## diamond cubic Si in Fd-3m, interstitial As, charge +1
DFT-r2SCAN results
distance between As and its nearest Si neighbour: 2.36 Å
bond-stretching force constant k between As and its nearest Si neighbor: 7.6 eV/Å²
distance between As and its 2nd closest neighboring Si atom: 2.41 Å
bond-stretching force constant between arsenic and its 2nd closest silicon atom: 5.5 eV/Å²
distance from As to each of its 3rd to 4th closest Si neighbors: 2.47 Å
radial force constant per pair for the 3rd to 4th shortest As–Si distances: 4.6 eV/Å²